binary-encounter-Bethe (BEB) theory on Hartree-Fock orbitals with an ωB97M-V threshold gives gaseous SiHF (name: fluorosilylene) a peak total electron-impact ionization cross section of 4.53 Å².
binary-encounter-Bethe (BEB) theory on Hartree-Fock orbitals with an ωB97M-V threshold predicts that gaseous SiH3(NSi2H6) (name: trisilylamine (TSA)) (remark: not checked against measurements) has a peak total electron-impact ionization cross section of 13.8 Å² and an electron energy at the peak of the ionization cross section of 66 eV.
binary-encounter-Bethe (BEB) theory on Hartree-Fock orbitals with an ωB97M-V threshold gives gaseous GeMe(OMe) (name: methoxo(methyl)germanium) (remark: not checked against measurements) a peak total electron-impact ionization cross section of 10.8 Å² and an electron energy at the peak of the ionization cross section of 72 eV.
binary-encounter-Bethe (BEB) theory on Hartree-Fock orbitals with an ωB97M-V threshold predicts that gaseous AlMe(NMe3) (name: methyl(trimethylamine)aluminium) (remark: not checked against measurements) has a peak total electron-impact ionization cross section of 17.5 Å² and an electron energy at the peak of the ionization cross section of 66 eV.
binary-encounter-Bethe (BEB) theory on Hartree-Fock orbitals with an ωB97M-V threshold gives gaseous SnH(CF3) (name: hydrido(trifluoromethyl)tin) (remark: not checked against measurements) a peak total electron-impact ionization cross section of 8.24 Å² and an electron energy at the peak of the ionization cross section of 88 eV.
binary-encounter-Bethe (BEB) theory on Hartree-Fock orbitals with an ωB97M-V threshold predicts that gaseous GeCl3(NEtMe) (name: trichloro(ethylmethylamino)germane) (remark: not checked against measurements) has a peak total electron-impact ionization cross section of 21.4 Å² and an electron energy at the peak of the ionization cross section of 74 eV.
binary-encounter-Bethe (BEB) theory on Hartree-Fock orbitals with an ωB97M-V threshold gives gaseous Al(tBu) (name: (tert-butyl)aluminium) (remark: not checked against measurements) a peak total electron-impact ionization cross section of 14.9 Å² and an electron energy at the peak of the ionization cross section of 64 eV.
binary-encounter-Bethe (BEB) theory on Hartree-Fock orbitals with an ωB97M-V threshold gives gaseous TiCp (name: (cyclopentadienyl)titanium) (remark: not checked against measurements; Hartree-Fock's electronic state may differ from DFT's; a ground state's spin is unsure) a peak total electron-impact ionization cross section of 15.2 Å² and an electron energy at the peak of the ionization cross section of 66 eV.
binary-encounter-Bethe (BEB) theory on Hartree-Fock orbitals with an ωB97M-V threshold gives gaseous BCl2(OH2) (name: aquadichloroboron) (remark: not checked against measurements) a peak total electron-impact ionization cross section of 10.6 Å² and an electron energy at the peak of the ionization cross section of 72 eV.
binary-encounter-Bethe (BEB) theory on Hartree-Fock orbitals with an ωB97M-V threshold predicts that gaseous benzotriazole has a peak total electron-impact ionization cross section of 16.2 Å².
binary-encounter-Bethe (BEB) theory on Hartree-Fock orbitals with an ωB97M-V threshold predicts that gaseous MgI (name: magnesium monoiodide) (remark: not checked against measurements) has a peak total electron-impact ionization cross section of 9.50 Å² and an electron energy at the peak of the ionization cross section of 44 eV.
binary-encounter-Bethe (BEB) theory on Hartree-Fock orbitals with an ωB97M-V threshold gives gaseous HfFCl2 (name: dichlorofluorohafnium) (remark: not checked against measurements; Hartree-Fock's electronic state may differ from DFT's) a peak total electron-impact ionization cross section of 10.7 Å² and an electron energy at the peak of the ionization cross section of 76 eV.
binary-encounter-Bethe (BEB) theory on Hartree-Fock orbitals with an ωB97M-V threshold gives gaseous AsI3 (name: arsenic triiodide) (remark: not checked against measurements) a peak total electron-impact ionization cross section of 19.2 Å² and an electron energy at the peak of the ionization cross section of 54 eV.
binary-encounter-Bethe (BEB) theory on Hartree-Fock orbitals with an ωB97M-V threshold gives gaseous CoF(OH) (name: fluoro(hydroxo)cobalt) (remark: not checked against measurements; its ionization threshold is unsure; Hartree-Fock's electronic state may differ from DFT's) a peak total electron-impact ionization cross section of 5.80 Å² and an electron energy at the peak of the ionization cross section of 113 eV.
binary-encounter-Bethe (BEB) theory on Hartree-Fock orbitals with an ωB97M-V threshold gives gaseous ReCl3 (name: rhenium trichloride) (remark: not checked against measurements; Hartree-Fock's electronic state may differ from DFT's) a peak total electron-impact ionization cross section of 13.4 Å² and an electron energy at the peak of the ionization cross section of 72 eV.
binary-encounter-Bethe (BEB) theory on Hartree-Fock orbitals with an ωB97M-V threshold gives gaseous MoS3 (name: molybdenum trisulfide) (remark: not checked against measurements; Hartree-Fock's electronic state may differ from DFT's) a peak total electron-impact ionization cross section of 15.5 Å² and an electron energy at the peak of the ionization cross section of 62 eV.
binary-encounter-Bethe (BEB) theory on Hartree-Fock orbitals with an ωB97M-V threshold predicts that gaseous Re(NMe2) (name: (dimethylamido)rhenium) (remark: not checked against measurements; Hartree-Fock's electronic state may differ from DFT's) has a peak total electron-impact ionization cross section of 13.4 Å² and an electron energy at the peak of the ionization cross section of 70 eV.
binary-encounter-Bethe (BEB) theory on Hartree-Fock orbitals with an ωB97M-V threshold predicts that gaseous TaFCl2 (name: dichlorofluorotantalum) (remark: not checked against measurements; Hartree-Fock's electronic state may differ from DFT's; a ground state's spin is unsure; spin-contaminated) has a peak total electron-impact ionization cross section of 11.3 Å² and an electron energy at the peak of the ionization cross section of 74 eV.
binary-encounter-Bethe (BEB) theory on Hartree-Fock orbitals with an ωB97M-V threshold predicts that gaseous Ge(O)H2 (name: dihydridooxogermanium) has a peak total electron-impact ionization cross section of 5.98 Å².
binary-encounter-Bethe (BEB) theory on Hartree-Fock orbitals with an ωB97M-V threshold predicts that gaseous InO (name: indium monoxide) (remark: not checked against measurements) has a peak total electron-impact ionization cross section of 5.53 Å² and an electron energy at the peak of the ionization cross section of 83 eV.
binary-encounter-Bethe (BEB) theory on Hartree-Fock orbitals with an ωB97M-V threshold gives gaseous Rh(thd)(CO) (name: carbonyl(2,2,6,6-tetramethyl-3,5-heptanedionato)rhodium) (remark: not checked against measurements; Hartree-Fock's electronic state may differ from DFT's) a peak total electron-impact ionization cross section of 36.8 Å² and an electron energy at the peak of the ionization cross section of 82 eV.
binary-encounter-Bethe (BEB) theory on Hartree-Fock orbitals with an ωB97M-V threshold gives gaseous Ta(SiMe3)Cl4 (name: tetrachloro(trimethylsilyl)tantalum) (remark: not checked against measurements; Hartree-Fock's electronic state may differ from DFT's) a peak total electron-impact ionization cross section of 27.4 Å² and an electron energy at the peak of the ionization cross section of 72 eV.
binary-encounter-Bethe (BEB) theory on Hartree-Fock orbitals with an ωB97M-V threshold predicts that gaseous HfH (name: hafnium monohydride) (remark: not checked against measurements; its ionization threshold is unsure; Hartree-Fock's electronic state may differ from DFT's) has a peak total electron-impact ionization cross section of 7.10 Å² and an electron energy at the peak of the ionization cross section of 41 eV.
binary-encounter-Bethe (BEB) theory on Hartree-Fock orbitals with an ωB97M-V threshold gives gaseous Ta(OH)4 (name: tetrahydroxotantalum) (remark: not checked against measurements; Hartree-Fock's electronic state may differ from DFT's) a peak total electron-impact ionization cross section of 11.4 Å² and an electron energy at the peak of the ionization cross section of 92 eV.
binary-encounter-Bethe (BEB) theory on Hartree-Fock orbitals with an ωB97M-V threshold predicts that gaseous Sn(NH2)4 (name: tetraamidotin) (remark: not checked against measurements) has a peak total electron-impact ionization cross section of 13.9 Å² and an electron energy at the peak of the ionization cross section of 75 eV.
binary-encounter-Bethe (BEB) theory on Hartree-Fock orbitals with an ωB97M-V threshold gives gaseous Si(vinyl)2 (name: divinylsilicon) (remark: not checked against measurements) a peak total electron-impact ionization cross section of 13.5 Å² and an electron energy at the peak of the ionization cross section of 65 eV.
binary-encounter-Bethe (BEB) theory on Hartree-Fock orbitals with an ωB97M-V threshold predicts that gaseous HfF4(OMe2) (name: (dimethyl ether)tetrafluorohafnium) (remark: not checked against measurements; Hartree-Fock's electronic state may differ from DFT's) has a peak total electron-impact ionization cross section of 13.2 Å² and an electron energy at the peak of the ionization cross section of 106 eV.
binary-encounter-Bethe (BEB) theory on Hartree-Fock orbitals with an ωB97M-V threshold predicts that gaseous HfCl(NH2)2 (name: diamidochlorohafnium) (remark: not checked against measurements; Hartree-Fock's electronic state may differ from DFT's) has a peak total electron-impact ionization cross section of 12.9 Å² and an electron energy at the peak of the ionization cross section of 70 eV.
binary-encounter-Bethe (BEB) theory on Hartree-Fock orbitals with an ωB97M-V threshold predicts that gaseous AsO2Cl (name: chlorodioxoarsenic) (remark: not checked against measurements) has a peak total electron-impact ionization cross section of 7.92 Å² and an electron energy at the peak of the ionization cross section of 87 eV.
binary-encounter-Bethe (BEB) theory on Hartree-Fock orbitals with an ωB97M-V threshold gives gaseous GeH2(NH2) (name: amidodihydridogermanium) (remark: not checked against measurements) a peak total electron-impact ionization cross section of 6.99 Å² and an electron energy at the peak of the ionization cross section of 64 eV.
binary-encounter-Bethe (BEB) theory on Hartree-Fock orbitals with an ωB97M-V threshold gives gaseous WFCl3 (name: trichlorofluorotungsten) (remark: not checked against measurements; Hartree-Fock's electronic state may differ from DFT's) a peak total electron-impact ionization cross section of 13.8 Å² and an electron energy at the peak of the ionization cross section of 78 eV.
binary-encounter-Bethe (BEB) theory on Hartree-Fock orbitals with an ωB97M-V threshold predicts that gaseous Ni(dmap) (name: (1-dimethylamino-2-propoxo)nickel) (remark: not checked against measurements; Hartree-Fock's electronic state may differ from DFT's) has a peak total electron-impact ionization cross section of 18.3 Å² and an electron energy at the peak of the ionization cross section of 84 eV.